- CuRu3 in Pm-3m: DFT (PBE) density of states within about 0.4 eV of the Fermi energy 1.326 states/eV per atom, spin polarization near EF 5.63 %, maximum atom-resolved spin moment 0.457 μB
- CrMo3C2N2 in P-3m1, no. 164, S_N, sublattice concentration 1/8: BLYP (remark: doubtful) density of states within about 0.4 eV of the Fermi energy 0.389 states/eV per atom
- HfZr2N3 in P-3m1, Ta substituting for Zr, 12.5% Ta: DFT (PBEsol) density of states within about 0.4 eV of the Fermi energy 0.304 states/eV per atom
- LuH2 (lutetium dihydride) in I4/mmm, no. 139, with -2% equibiaxial strain applied parallel to (001): rev-vdW-DF2 density of states within about 0.4 eV of the Fermi energy 0.192 states/eV per atom
- Co2Ni3Si10 in C2/m, no. 12: r2SCAN meta-GGA density of states within about 0.4 eV of the Fermi energy 0.175 states/eV per atom
- TaNbN2Br2 in P3m1, no. 156: SCAN density of states within about 0.4 eV of the Fermi energy 0.420 states/eV per atom
- TiMoS2Se2 in P3m1, no. 156: rev-vdW-DF2 (remark: doubtful) density of states within about 0.4 eV of the Fermi energy 0.265 states/eV per atom
- ordered Sn0.2Ge0.8 in I-4m2, no. 119, Sb_Ge (site 2 of 5), with 6.25% antimony: vdW-DF2 density of states within about 0.4 eV of the Fermi energy 0.177 states/eV per atom
- HfTiV2O8 in Immm: DFT (PBEsol) density of states within about 0.4 eV of the Fermi energy 0.438 states/eV per atom, spin polarization near EF 95.02 %, maximum atom-resolved spin moment 0.962 μB
- HfMoNi2Si8 in P2/m: DFT (PBE) density of states within about 0.4 eV of the Fermi energy 0.394 states/eV per atom
- WN (tungsten mononitride) in P6_3mc, no. 186, P_N, sublattice concentration 1/18: DFT (PBEsol) density of states within about 0.4 eV of the Fermi energy 0.543 states/eV per atom
- Pt2Si (diplatinum silicide) in P31m, no. 157, Si_Pt[0] (4-fold site), calculated in a cell of 27 atoms: DFT (PBE) density of states within about 0.4 eV of the Fermi energy 0.256 states/eV per atom